First-principles data

Q: What does GGA-PBEsol give for Sr2V2O7 in C2/m?
A: The ε(0) is 8.9.

Q: What does GGA-PBEsol give for orthorhombic zinc germanium nitride in No. 33?
A: The ε(0) is 10.6.

Q: What does r²SCAN give for cubic SrCaRuH₆ in No. 216?
A: The ε(0) is 11.0.

Task: estimate the GGA-PBEsol result for rhombohedral YGaCO in No. 166.
Answer: ε(0) 20.4

Q: What does r²SCAN give for monoclinic YBiS₃ in No. 11 (remark: doubtful)?
A: The ε(0) is 26.0.

Task: estimate the GGA-PBEsol result for Ba3CaTe4 in Cmmm.
Answer: ε(0) 13.8

Q: What does GGA-PBEsol give for trigonal ordered Hf₀.₅Ti₁.₅SiC₃ in No. 156 (+1.5% equibiaxial strain in (0001), other strain components zero) (remark: doubtful)?
A: The ε(0) is 24.5.

Q: What does GGA-PBEsol give for monoclinic lanthanum niobate (uniaxial strain ε = -0.8% along [001])?
A: The ε(0) is 23.5.
In the lab, unstrained LaNbO4 (C2/c) shows a static permittivity of 19.3 (ceramic, microwave frequency).